{"compound": "C3Nb2Ta3V", "space_group": "No. 156", "method": "GGA-PBEsol", "heat of formation [eV per atom]": -0.58}
{"compound": "AgCu2PSe4", "space_group": "No. 121", "method": "PET-MAD-S 1.6 (machine-learned potential)", "heat of formation [eV per atom]": -0.20}